Ti2SiC MAX phase, Cd at infinite dilution; r2SCAN; heat of solution of Cd: 0.94 eV; heat of solution of Cd at saturation: 0.94 eV; change of volume by one atom of Cd: 8.4 Å³